Simulation summary

| formula | symmetry | case | theory | remark | surface energy [J/m2] |
|---|---|---|---|---|---|
| triclinic Cu2ZnSnTe3Se | P1 | (010) face | r2SCAN+rVV10 | - | 0.52 |
| monoclinic AsTeSe4 | C2/m | (201) face | r2SCAN+rVV10 | - | 0.27 |
| orthorhombic LaScO3 | Pnma | (001) surface | r2SCAN+rVV10 | - | 1.52 |
| SrMnSi2 | Cmcm | (150) surface | DFT-r2SCAN | - | 0.77 |
| cubic Ba4Zr3TiO12 | Im-3m | (001) face | r2SCAN+rVV10 | - | 1.34 |
| rhombohedral Bi8Se3 | R-3m | (0001) face | r2SCAN+rVV10 | - | 0.26 |
| triclinic BiZrO3F | P-1 | (010) face | r2SCAN+rVV10 | - | 0.59 |
| monoclinic Sc5GeTe5 | C2/m | (010) face | r2SCAN+rVV10 | - | 0.54 |
| cubic Zr6AuIn | Pm-3 | (321) face | DFT-r2SCAN | - | 1.85 |
| cubic Cu4TiTe4 | P-43m | (100) face | DFT-r2SCAN | may be polar | 0.92 |
| Tc3Fe13 | Amm2 | (100) surface | DFT-r2SCAN | - | 2.60 |
| monoclinic Cu2CdSnSeS3 | Cm | (001) face | DFT-r2SCAN | - | 0.31 |